## R3m Sb2TeSe2(0001) on R-3m SmSI(0001)
r²SCAN+rVV10 results
interface dipole: -0.09 eV

## Cd2GaPt3 (space group #166)
DFT-r2SCAN results
field gradient Vzz (Pt): -28.6 ×10²¹ V/m²
field gradient's asymmetry (Pt): 0.74

## YRh5 on AlN(0001)
DFT-r2SCAN results
interface energy: 0.43 J/m²

## Ga2MoO6 (space group P42/mnm)
HSE06 + spin-orbit coupling results
undoped Seebeck coefficient with scattering by density of states (900 K): -914 μV/K

## BaBrHO (space group #62), F_O center, at the chemical potential limit most favorable to the defect
r²SCAN with HSE06 band edges results
formation energy with Fermi level at valence band top (charge +1): -0.92 eV

## AsBr5Cu2 (space group #1)
r²SCAN+rVV10 shifted to the HSE06 gap results
direct absorption at 589 nm: 13 per μm

## Bi2CaO5 (space group #63), mobile holes (h⁺)
HSE06 + spin-orbit coupling results
Seebeck coefficient at 900 K (doping 1e+18 per cm³): -5 μV/K
Seebeck coefficient at 900 K (doping 1e+19 per cm³): -5 μV/K
Seebeck coefficient at 900 K (doping 1e+20 per cm³): -5 μV/K
Seebeck coefficient at 900 K (doping 1e+21 per cm³): -9 μV/K

## LaPt2Zn (space group #166)
DFT-r2SCAN results
field gradient Vzz (Pt): 17.7 ×10²¹ V/m²
field gradient's asymmetry (Pt): 0.00

## AuNi2Pt (space group #47), recoil-free γ-ray resonance absorption by gold-197
DFT-r2SCAN results
quadrupole splitting (Au): 1.37 mm/s
field gradient Vzz (Au): 11.5 ×10²¹ V/m²
field gradient's asymmetry (Au): 0.89

## AsTeSe3 (space group P21/m), electrons
r²SCAN + spin-orbit coupling results
remark: The undoped crystal's own electrons and holes change the coefficient by 10 μV/K or more up to 10²¹ per cm³ at 300 K, up to 10²¹ at 600 K and up to 10²¹ at 900 K, and the second set's often at heavier doping and lower temperature too. Those values, of which some even have their sign reversed, hang on the overlap, and on giving electrons and holes the same relaxation time. r2SCAN can close a real gap. HSE06 gives these bands no gap
Seebeck coefficient at 600 K (doping 1e+18 per cm³): 2 μV/K
Seebeck coefficient at 600 K (doping 1e+19 per cm³): 2 μV/K
Seebeck coefficient at 600 K (doping 1e+20 per cm³): 2 μV/K

## Cu2O7Sr4 (space group #14)
r²SCAN + spin-orbit coupling results
remark: The undoped crystal's own electrons and holes change the coefficient by 10 μV/K or more up to 10¹⁹ per cm³ at 900 K, and the second set's often at heavier doping and lower temperature too. Those values hang on the gap, and on giving electrons and holes the same relaxation time. r2SCAN usually makes a gap too narrow
undoped conductivity over relaxation time (best conducting, 600 K): 0.00046 ×10¹⁸ per Ω m s
undoped conductivity over relaxation time (best conducting, 900 K): 0.019 ×10¹⁸ per Ω m s
undoped conductivity over relaxation time (second, 900 K): 0.0099 ×10¹⁸ per Ω m s

## Al2AuIr2MnTi2 (space group #115)
DFT-r2SCAN results
field gradient Vzz (Mn): 0.04 ×10²¹ V/m²
field gradient Vzz (Au): 4.26 ×10²¹ V/m²

## PaRb2Se4Sn (space group #10)
r²SCAN+rVV10 results
calculated least direct gap: 0.84 eV
calculated band gap with spin-orbit coupling: 0.67 eV

## Nb3Ir2Pd (space group P4/mmm), 193Ir Mössbauer spectrum
DFT-r2SCAN results
quadrupole splitting (Ir): 0.66 mm/s
field gradient Vzz (Ir): 4.27 ×10²¹ V/m²
field gradient's asymmetry (Ir): 0.00

## HfTi2NiIr2Al3 (space group Amm2)
DFT-r2SCAN results
field gradient Vzz (Ir): 34.0 ×10²¹ V/m²
field gradient's asymmetry (Ir): 0.16
quadrupole coupling size (Ir): 671 MHz
highest NQR line (Ir): 337 MHz

## Cs2HgS2 (space group #55)
r²SCAN+rVV10 results
quadrupole coupling size (Hg): 741 MHz
highest NQR line (Hg): 371 MHz

## FeS4Ta2 (space group #164)
r²SCAN + spin-orbit coupling results
magnetic anisotropy constant: 1.46 MJ/m³
magnetic anisotropy energy: 1.1 meV per magnetic atom

## B1 SbY
rev-vdW-DF2 results
elastic constant C12: 16.0 GPa
elastic constant C13: 16.0 GPa

## Sr3Fe2CmO8 (space group Amm2)
r²SCAN+U shifted to the HSE06 gap results
direct absorption at 589 nm: 25 per μm

## AuCdNaTe2 (space group #49), recoil-free γ-ray resonance absorption by gold-197
r²SCAN+rVV10 results
quadrupole splitting (Au): -5.37 mm/s
field gradient Vzz (Au): -50.6 ×10²¹ V/m²
field gradient's asymmetry (Au): 0.02

## CdIn4Sb4Se (space group R3m)
r²SCAN+rVV10 results
rms displacement along one axis at 298 K (Cd): 0.149 Å
rms displacement along one axis at 298 K (In): 0.136 Å
rms displacement along one axis at 298 K (Sb): 0.127 Å
rms displacement along one axis at 298 K (Se): 0.126 Å

## Au2Rb2Te4U (space group #12)
r²SCAN+rVV10 results
field gradient Vzz (Au): 39.3 ×10²¹ V/m²
field gradient's asymmetry (Au): 0.29

## Ba2LuO6Sb (space group #225), mobile holes (h⁺)
HSE06 + spin-orbit coupling results
Seebeck coefficient at 900 K (doping 1e+18 per cm³): 864 μV/K
Seebeck coefficient at 900 K (doping 1e+19 per cm³): 665 μV/K
Seebeck coefficient at 900 K (doping 1e+20 per cm³): 467 μV/K
Seebeck coefficient at 900 K (doping 1e+21 per cm³): 270 μV/K

## Au4CaLaZn2 (space group #123)
DFT-r2SCAN results
field gradient Vzz (Au): 2.33 ×10²¹ V/m²
field gradient's asymmetry (Au): 0.32
quadrupole coupling size (Au): 30.9 MHz
highest NQR line (Au): 15.7 MHz

## MnCu4 (space group I4/m)
r²SCAN + spin-orbit coupling results
orbital moments (spins along c, Mn): 0.010 μB
orbital moments (spins along a, Mn): 0.012 μB

## F2O3WZn (space group #63), W_Zn center, at the chemical potential limit most favorable to the defect
r²SCAN with HSE06 band edges results
remark: further charges may be stable
formation energy with Fermi level in mid gap: -2.08 eV

## La6IrTe5 (space group C2/m)
r²SCAN+rVV10 results
universal anisotropy index: 0.94

## InMnScTe3 (space group #62)
DFT-r2SCAN results
Neel temperature: 14 K
mean field temperature: 421 K

## Cr4LaMn3O12 (space group #204), T = 300 K
r²SCAN+U results
median free path (heat carriers): 120 nm
median speed (heat carriers): 4.1 km/s
median lifetime (heat carriers): 30 ps

## CaGe7Ir3 (space group #167)
DFT-r2SCAN results
quadrupole coupling size (Ir): 133 MHz
highest NQR line (Ir): 71.3 MHz

## AuLa2Pd3Zn4 (space group #115)
DFT-r2SCAN results
quadrupole coupling size (Au): 93.1 MHz
highest NQR line (Au): 46.6 MHz

## NiIr2 (space group Cmcm)
DFT-r2SCAN results
quadrupole coupling size (Ir): 86.6 MHz
highest NQR line (Ir): 47.4 MHz